Simulation summary

formula & system & theory & remark & result \\
\hline
elementary step CH$_3$NC(CH$_2$)N* + * → CH$_2$CN* + CH$_3$N* on Al-terminated NiAl(100) & - & rev-vdW-DF2 & not checked against measurements & reaction energy for separately adsorbed reactants and products 0.29 eV \\
2H-phase MoSe$_2$ (P63/mmc) with 4.17% Ru-for-Mo substitution (dopant concentration 6.7×10²⁰ cm⁻³) & bulk layered crystal, periodic array of neutral dopants, at the undoped r2SCAN+rVV10 lattice, site symmetry mm2, no spin-orbit coupling & r2SCAN on r2SCAN+rVV10 geometries & not checked against measurements; another form is close in energy, and other methods may prefer it; other states lie between the host-like edges & computed E$_g$(doped) − E$_g$(undoped), taken between host-like band edges 0.067 eV \\
O-covered Mo(110) (0.50 ML, threefold sites, 2×1) & Cl atom (bonded to Mo, and to 2 Mo of the surface) of intact adsorbed MoOCl4, coverage 0.89 per nm² & r2SCAN ΔSCF on r2SCAN+rVV10 geometries & not checked against measurements; partly dissociated, with a bond stretched by over 18%; at best metastable, as a reacted form is lower & Cl 2p3/2 binding energy shift relative to Cl bonded to Mo in gas-phase MoOCl$_4$ (work function of the adsorbate-free surface added) -1.95 eV; Cl 2p3/2 BE shift, initial-state part (adsorbate-free surface WF added, reference: Cl bonded to Mo in gas-phase MoOCl$_4$) 0.35 eV; Cl 2p3/2 BE shift due to final-state effects, referenced to Cl bound to Mo in MoOCl$_4$ vapor (WF of the adsorbate-free surface added to the BE) -2.30 eV \\
reaction CoCp2(g) + Si2H6(g) → CoSi2(s) + 5 C2H2(g) + 3 H2(g) & - & r2SCAN+rVV10//rev-vdW-DF2 & this method missed its lab check, putting depositions too far uphill & ΔE$_{elec}$ of reaction 9.00 eV; free energy change of the reaction at 200 °C, 1 bar of each gas 4.40 eV; free energy change of the reaction at 300 °C, 1 bar of each gas 3.55 eV; free energy change of the reaction at 400 °C, 1 bar of each gas 2.69 eV \\
the reaction N2H4* → NH2NH* + H* on Ru(0001) precovered with 2.0 tmm per nm² & 1.02 nm² cell, tmm: trimethylenemethane & r2SCAN+rVV10//rev-vdW-DF2 & not checked against measurements & reaction energy for separately adsorbed reactants and products -1.01 eV \\
amorphous InGaZnO$_4$ surface model (OH coverage = 6.9 nm⁻²) & band of the O-H stretch of hydrogen-bonded OH bonded to two Zn (one mode per cell) at the reacting site before the step O-H* + O-SiH2(NHtBu)* → (O)2SiH2* + tBuNH2 (earlier: SiH2(NHtBu)2 binds at O-H and loses NHtBu as tBuNH2), 1.2 nm² cell & rev-vdW-DF2 & not checked against measurements; one small patch, and a learned potential made the glass & infrared intensity per cell for polarization perpendicular to the surface 19 km/mol \\
silicon dangling-bond site (two N and one O back-bonds) occupied by P, near the interface of a Si$_2$N$_2$O layer on Si(001) & 3.4 Å into the amorphous Si2N2O from interface 2 & TASK & one site in one model; one charge is only metastable; the same calculation in HSE06 missed its lab check & (+1/0) charge transition level above the Si VBM -0.68 eV; (0/-1) charge transition level above the Si VBM 2.16 eV \\
MoO$_2$Cl$_2$ adsorption on the bare tetragonal-phase SrTiO$_3$(001) slab, SrO termination & coverage 0.83 per nm², intact & HSE06-D3//r2SCAN+rVV10 & not checked against measurements; the real surface's reconstruction is left out & energy of adsorption, negative when adsorption is favorable -4.11 eV \\